DFT results

With a mean-field microkinetic model on r²SCAN+rVV10//rev-vdW-DF2 (worse than guessing on published processes), we obtain for thermal (plasma-free) ALD of Mo on the (321) face of molybdenum with each Mo((CH$_{3}$)$_{3}$CN)2(N(CH$_{3}$)$_{2}$)2 dose followed by a dose of H$_{2}$O (doses: 10 Pa for 2 s then 100 Pa for 10 s, with 5 s purges) (remark: this model missed its lab check; every site acts as a step edge in the model; the model has no sink for the precursor's carbon, so any that stays limits growth; saturation is unsure, as dense layers rebuild the surface; no growth of Mo, with solid MoO2 favoured; that may be false, as this functional puts deposition too far uphill) a net Mo growth per cycle (300 °C) of 0.083 atoms/nm².